| formula | theory | remark | log10 of an upper bound on the high-pressure rate constant in s⁻¹ at 200 °C | log10 of an upper bound on the high-pressure rate constant in s⁻¹ at 300 °C | log10 of an upper bound on the high-pressure rate constant in s⁻¹ at 400 °C |
|---|---|---|---|---|---|
| gas-phase reaction Mo(NtBu)2Et2 → Mo(NtBu)2Et + Et | a collision-limit estimate on ωB97M(2)//PBE0-D3(BJ) | not checked against measurements | -9.3 | -4.1 | -0.5 |